formula; symmetry; theory; remark; formation energy from the elements [eV atom⁻¹]
Y2AuPt3; P4mm; DFT (r2SCAN); -; -1.0
LaHI2; P63/mmc; DFT (LDA); doubtful: it includes the strain energy of another functional's geometry; -1.6
Mg2SnS4; Cmc21; MACE-MPA-0 (machine-learned potential); -; -0.9
AlCrNi2C; P4/mmm; DFT (r2SCAN); -; -0.1
Rh2BiAsS2; P21; DFT (r2SCAN); -; -0.6
LaFeGa3; I4mm; PET-OMat-S (machine-learned potential); doubtful: it relaxed to a cell whose proportions differ from the given one's by over 8%; -0.4
Ge2Ga2S5; P-3m1; DFT (LDA); -; -0.5
WTa2VC3; R3m; OFR2; doubtful: it includes the strain energy of another functional's geometry; -0.5
RbLiPbF6; P312; DFT (r2SCAN); -; -2.6
Ca4Au3Sb; I4/mmm; BEEF-vdW; -; -0.9
PtAgCuAl; Pmmm; SCAN; doubtful: it includes the strain energy of another functional's geometry; -0.5
Ge2Sn2S3Se; R-3m; DFT-PBEsol; -; -0.3